Simulation summary

tetragonal ZrAgZnIn [P4mm] by r²SCAN -> V/N 18.8 A^3/atom